DFT results

crystal; symmetry; case; functional; remark; result
K2Zn2PdO4; Pbam; -; r²SCAN; -; "density 3.77 g/cm³; energy above competing phases 125 meV/atom; cohesive energy 3.50 eV/atom"
Al2GeTe; I-42d; -; a fit to the RPA's screening (on r2SCAN's bands); -; inverse range of the screening 1.14 Å⁻¹
LiCuMgSe2; P3m1; -; DD-r2SCANH with spin-orbit coupling; -; calculated band gap 2.4 eV
KNaO6SiU; P42/m; -; r²SCAN; -; volume 14 Å³ per atom
In2O3; R-3; (0001) surface; r²SCAN; -; surface energy 1.4 J/m²
FLaO3Si; P-62c; -; r²SCAN; -; bulk modulus 115 GPa
GeNb2O7; C2; -; r²SCAN; -; bulk modulus 113 GPa
FeNiAl2; Fm-3m; -; r²SCAN; -; "largest atomic moment 1.50 μB; magnetisation 0.00 T; size of the spin polarisation at Fermi level 0.00 %; lead of parallel spins over the best other order -107.2 meV per magnetic atom"
Sc2HfO5; Cmcm; -; HSE; -; volume 13 Å³ per atom
Cs2Nb3Sb3; P-6m2; -; r2SCAN+rVV10; the magnetic order is undecided; "largest atomic moment 0.30 μB; magnetisation 0.00 T; size of the spin polarisation at Fermi level 0.00 %; lead of parallel spins over the best other order -1 meV per magnetic atom"
Ca5O12SrW2; R3; -; HSE; -; calculated band gap 4.8 eV
SrTh5Sb3; Pm; -; r2SCAN+rVV10; -; volume 32 Å³ per atom
O3Rb2Zn2; C2/m; -; HSE; -; net moment 0.0 μB per atom
LiBa2Mg2Al5N8; P42/m; -; HSE; -; "calculated band gap with spin-orbit coupling 3.24 eV; density 4.30 g/cm³; energy above competing phases 20 meV/atom"
CuIrNbNi4Te2; C2/m; -; r²SCAN; -; bulk modulus 112 GPa
Fe4MnTe4; Pmm2; -; r²SCAN; -; energy of formation -0.1 eV per atom